{"compound": "IrPb3O7", "space_group": "Cmcm, orthorhombic", "method": "HSE06", "sizes of the largest moments within atomic spheres (Ir) [μB]": 0.48}